1. TiSSe in P-3m1, #164: GGA-PBE Fermi-level density of states 0.283 states/eV per atom
2. fcc copper: WC Fermi-level density of states 0.309 states/eV per atom, ⟨v_F⟩ 10.77 10⁵ m/s
3. ordered Ta0.5Nb0.5N in P3m1, #156: GGA-PBEsol Fermi-level density of states 0.252 states/eV per atom, ⟨v_F⟩ 3.207 10⁵ m/s
4. Au3CuSn4 in P-3m1, #164, (0001) in-plane biaxial strain of +2%, no out-of-plane cell relaxation: GGA-PBE Fermi-level density of states 0.360 states/eV per atom, strain energy 8.192 meV atom⁻¹, half-trace of the in-plane stress tensor (compression negative) 2.969 GPa
5. ordered FeGa0.6Al0.4 in C2/m, #12: GGA-PBEsol Fermi-level density of states 0.957 states/eV per atom, spin polarization P close to the Fermi level -65.85 %, largest atomic spin magnetic moment 1.827 μB
6. L12 Ni3Pt in Pm-3m, #221: GGA-PBE Fermi-level density of states 1.706 states/eV per atom, ⟨v_F⟩ 2.187 10⁵ m/s, spin polarization P close to the Fermi level -75.16 %, largest atomic spin magnetic moment 0.736 μB
7. Hg3S2Se in P-3m1, #164: RPBE (remark: doubtful) Fermi-level density of states 0.443 states/eV per atom
8. fluorite-type cobalt disilicide: GGA-PBEsol Fermi-level density of states 0.338 states/eV per atom, ⟨v_F⟩ 7.556 10⁵ m/s, arithmetic mean of the Voigt and Reuss shear moduli 73.20 GPa, aggregate Young's modulus Y (VRH) 195.1 GPa, elastic tensor component C11 262.0 GPa, elastic tensor component C12 160.8 GPa; vs lab value: Young's modulus 160 GPa, C11 225 GPa (single crystal, 298 K, ultrasonic), C12 138 GPa (single crystal, 298 K, ultrasonic)
9. ordered PbGe0.5Sn0.5 in P3m1, #156, at 4 GPa: GGA-PBE (remark: doubtful) Fermi-level density of states 0.228 states/eV per atom, ⟨v_F⟩ 4.722 10⁵ m/s
10. hafnium trichloride (HfCl3) in P-31m, #162: rVV10 Fermi-level density of states 0.739 states/eV per atom
11. niggliite (SnPt), +2% uniaxial strain parallel to [11-20]: GGA-PBE Fermi-level density of states 0.387 states/eV per atom, ⟨v_F⟩ 9.405 10⁵ m/s, strain energy 1.396 meV atom⁻¹, σ (uniaxial, tension positive) 1.242 GPa
12. Hg2AgAu in Pmm2, #25, under biaxial strain of -1.5% in the (001) plane: GGA-PBEsol Fermi-level density of states 0.322 states/eV per atom, half-trace of the in-plane stress tensor (compression negative) -1.546 GPa
13. cesium tetrachlorocuprate (Cs2CuCl4) in I4/mmm, #139: LDA Fermi-level density of states 0.490 states/eV per atom, largest atomic spin magnetic moment 0.000 μB
14. Ni3Co2Fe in C2/m, #12, at 20 GPa: LDA Fermi-level density of states 1.179 states/eV per atom, spin polarization P close to the Fermi level -63.29 %, largest atomic spin magnetic moment 2.370 μB
15. NbLuC2 in R-3m, #166, with the lattice vectors of ScNbC2: r²SCAN Fermi-level density of states 0.137 states/eV per atom
16. CrReO6 in P4/mmm, at 2.5 GPa: LDA Fermi-level density of states 0.312 states/eV per atom
17. TiIrSi2 in Pmn2_1, #31: GGA-PBE Fermi-level density of states 0.604 states/eV per atom
18. ZrNbBa2O6 in P4/mmm, #123: GGA-PBE Fermi-level density of states 0.222 states/eV per atom
19. ScGe2InTe5 in P3m1, #156, under biaxial strain of +1% in the (0001) plane: LDA Fermi-level density of states 0.111 states/eV per atom
20. Pt2GeSi in Pmn21, +1% biaxial strain in the (010) plane: GGA-PBEsol Fermi-level density of states 0.233 states/eV per atom, strain energy 2.452 meV atom⁻¹, half-trace of the in-plane stress tensor (compression negative) 2.294 GPa
21. MnS in P63/mmc: WC Fermi-level density of states 0.086 states/eV per atom, largest atomic spin magnetic moment 3.676 μB; vs lab value: MnS (α, Fm-3m): ordered moment 5 μB (for Mn, 4.2 K)
22. ordered Ta0.5Nb0.5C in P-6m2, #187: LDA Fermi-level density of states 0.795 states/eV per atom, ⟨v_F⟩ 3.754 10⁵ m/s
23. NbW2C3 in P-3m1, #164: PBE+rVV10L Fermi-level density of states 0.429 states/eV per atom
24. InAuMn6C2 in P4/mmm, #123: GGA-PBE (remark: doubtful) Fermi-level density of states 0.687 states/eV per atom, spin polarization P close to the Fermi level -57.08 %